First-principles data

AgCu₆ [Immm] by HSE06 → theoretical bandgap 0.00 eV